Computed values

crystal; space group; case; method; result
diiron arsenide; P4/nmm, tetragonal; (001) surface; the study of adsorption in BEEF-vdW (on RPBE's structures); "Bayesian error estimate σ for the adsorption energy of hydrogen (BEEF-vdW) 0.16 eV; Bayesian error estimate σ for the adsorption energy of oxygen (BEEF-vdW) 0.23 eV; BEEF-vdW ensemble uncertainty in the adsorption energy difference between H and O 0.14 eV"
WPt2; Immm; (110) surface; the study of adsorption in BEEF-vdW (on RPBE's structures); Bayesian error estimate σ for the adsorption energy of hydrogen (BEEF-vdW) 0.09 eV
C1 Ga2 Mo2; P6₃/mmc, hexagonal; (0001) surface; the study of adsorption in BEEF-vdW (on RPBE's structures); "Bayesian error estimate σ for the adsorption energy of hydrogen (BEEF-vdW) 0.10 eV; Bayesian error estimate σ for the adsorption energy of nitrogen (BEEF-vdW) 0.27 eV; BEEF-vdW ensemble uncertainty in the adsorption energy difference between H and N 0.19 eV"
As2 Au1; C2/c, monoclinic; (100) surface; the study of adsorption in BEEF-vdW (on RPBE's structures); "Bayesian error estimate σ for the adsorption energy of hydrogen (BEEF-vdW) 0.08 eV; σ(E_ads) of OOH from the BEEF-vdW ensemble 0.22 eV; BEEF-vdW error estimate for the adsorption energy of H relative to that of OOH 0.23 eV"
Fe11 Si5; Pm3̄m, cubic; (110) surface; the study of adsorption in BEEF-vdW (on RPBE's structures); "Bayesian error estimate σ for the adsorption energy of hydrogen (BEEF-vdW) 0.07 eV; Bayesian error estimate σ for the adsorption energy of sulfur (BEEF-vdW) 0.16 eV; BEEF-vdW ensemble uncertainty in the adsorption energy difference between H and S 0.13 eV"
Mo3 Nb3 Si1 Sn1; R3, rhombohedral; (101̄1) surface; the study of adsorption in BEEF-vdW (on RPBE's structures); Bayesian error estimate σ for the adsorption energy of hydrogen (BEEF-vdW) 0.06 eV
Si1 W2; I4/mcm, tetragonal; (211) surface, slab: large; the study of adsorption in BEEF-vdW (on RPBE's structures); Bayesian error estimate σ for the adsorption energy of hydrogen (BEEF-vdW) 0.07 eV
HfZr3; P6/mmm; (11-20) surface, slab: large; the study of adsorption in BEEF-vdW (on RPBE's structures); Bayesian error estimate σ for the adsorption energy of hydrogen (BEEF-vdW) 0.07 eV